Calculated properties

Formula; Symmetry; Case; Theory; Result
Nb6Cr; C2/m; +0.5% uniaxial strain along [100]; r2SCAN; "longest distance from Nb to its first shell of neighbours 3.388 Å; mean transverse strain -0.234 %"
Cd5SnS5Te; P3m1; on the lattice of Pb5SnS5Te; vdW-DF-cx; calculated smallest direct gap 0.824 eV